First-principles data

formula & space group & case & method & V/N [Å^3/atom] \\
\hline
BaSrTl$_{2}$I$_{6}$ & R3, no. 146 & uniaxially strained by +3% along [0001] & PBEsol & 47.8 \\